First-principles data

Crystal & Space group & Theory & Superconducting temperature at other mu star (0.10) [K] & Superconducting temperature at other mu star (0.16) [K] \\
\hline
hexagonal LaAuIn & P$\bar{6}$2m & DFT (r2SCAN) & 0.00 & 0.00 \\